First-principles data

Within LAK, Sn3PtS7Te [R3m] (remark: doubtful: it includes the strain energy of another functional's geometry) is found to have a formation energy of -0.42 eV/atom.
Within PBEsol, Nb12Al13Co [P2/m] (far pair) (remark: doubtful: the cell, or its vacuum, may be too small for this result) is found to have an interaction energy of the pair (negative for attraction) of 0.183 eV.
the lanthanum ruthenium antimonide LaRu2Sb2 [I4/mmm] was studied in r²SCAN, where its volume equals 22.0 Å³/atom.
Within r²SCAN, YRh3Cu2 [P6/mmm] is found to have a density of states within about 0.4 eV of the Fermi level of 0.866 states/eV per atom.
Within r²SCAN, the titanium iridium germanide Ti6IrGe2 [P-62m] is found to have a lattice constant a of 7.251 Å and a lattice constant c of 3.216 Å.
Within PBEsol+D3(BJ), Cd5ZnS2Te4 [P1] is found to have a theoretical widest gap near the Fermi level of 0.390 eV and a theoretical gap between filled and empty levels of 0.390 eV.
Measurements on undoped HfO2 (phase not stated) find a band gap of 5.78 eV. A Ru_Hf center in orthorhombic-II hafnium oxide (1 in 8) was studied in HISS, where its theoretical widest gap near the Fermi level equals 3.399 eV, its theoretical gap between filled and empty levels equals 3.399 eV and its net spin moment of the cell equals 2 μB.
ordered GaAs0.5Sb0.5 [Pmn21] was studied in PBEsol, where its volume equals 25.5 Å³/atom.
palladium(II) bromide [P42/mnm] was studied in TM, where its density of states within about 0.4 eV of the Fermi level equals 0.525 states/eV per atom.
The (110) surface of InAl2As3 [Cmc21] (12.3 Å film) was studied in PBEsol, where its ionization potential equals 5.24 eV.
A Fe_Mn center in a sheet of manganese nickel oxide Mn2NiO8 (1 in 6) was studied in GAM, where its net spin moment of the cell equals 6.999 μB and its largest spin moment on one atom equals 1.298 μB.
A Cl_Te center in bismuth oxytelluride [I4/mmm] (1 in 5) was studied in HSE03, where its density of states within about 0.4 eV of the Fermi level equals 0.122 states/eV per atom.